With r2SCAN+rVV10, we obtain for NbMoS₂Se₂ in P6̄m2 a density of states N(E) averaged over approximately E_F ± 0.2 eV of 0.430 states/eV per atom.

Calculations on scandium indium nitride (Sc₂InN₃) in C2/m with PET-OMat-S (machine-learned potential) yield a V/N of 12.0 Å3/atom.

Calculations on RhCu₅Al₆ intermetallic in Pmmm with MACE-MPA-0 (machine-learned potential) yield a V/N of 13.2 Å3/atom.

In the lab, Rb3Sb (β, Fm-3m) shows a band gap of 1.0 eV. Calculations on hexagonal rubidium antimonide in P6₃/mmc with HSE06@PBE yield a calculated band-gap energy of 0.63 eV.

With PBE, we obtain for yttrium scandium aluminum nitride (Y₂Sc₃AlN₆) in Cm a density ρ of 4.806 g/cc, a mean nearest-neighbor separation of 2.210 Å, a cell parameter a of 16.83 Å, a b of 3.234 Å, a lattice constant c of 5.670 Å and a lattice angle β of the conventional cell of 108.4 deg.

Calculations on ordered Hg₀.₅Zn₀.₅Se in P3m1 with LDA yield a lowest Γ-point phonon frequency excluding acoustic modes (imaginary reported as negative) of 30.34 cm⁻¹.

With MACE-MPA-0 (machine-learned potential), we obtain for Nb₂TiRe intermetallic in P2/m a bulk modulus K of 213 GPa.

With r2SCAN, we obtain for barium scandium cobalt fluoride (BaScCoF₇) in C2/c a total magnetic moment per atom of 0.30 Bohr magnetons per atom.